| crystal | system | theory | remark | result |
|---|---|---|---|---|
| α-Al2O3 | C–C complex (C(O)–C(O)), charge-state-specific ground-state geometry | hybrid DFT (HSE06) | the supercell may bias an open shell's anisotropy; not checked against measurements | formation energy change ΔE_form of the defect in charge state 0 for a -1.5% hydrostatic change in cell volume 213 meV; formation energy change ΔE_form of the defect in charge state 0 for a +1.5% hydrostatic change in cell volume -214 meV; ΔE_form (-2% biaxial strain, (001) plane, q = 0) 595 meV; ΔE_form (+2% biaxial strain, (001) plane, q = 0) -601 meV; ΔE_form (-1% strain, uniaxial stress ∥ [100], q = 0, most stable orientation) 62 meV; ΔE_form (+1% strain, uniaxial stress ∥ [100], q = 0, most stable orientation) -136 meV |
| monoclinic HfO2 | Nb–vacancy complex (Nb(Hf)–V(O)), charge-state-specific ground-state geometry | hybrid DFT (HSE06) | the supercell may bias an open shell's anisotropy; not checked against measurements | formation energy change ΔE_form of the defect in charge state 0 for a -1.5% hydrostatic change in cell volume -60 meV; formation energy change ΔE_form of the defect in charge state 0 for a +1.5% hydrostatic change in cell volume 52 meV; ΔE_form (-2% biaxial strain, (001) plane, q = 0) -142 meV; ΔE_form (+2% biaxial strain, (001) plane, q = 0) 33 meV; change in defect formation energy at -1% strain under uniaxial stress along [100], charge state 0 -13 meV; change in defect formation energy at +1% strain under uniaxial stress along [100], charge state 0 10 meV |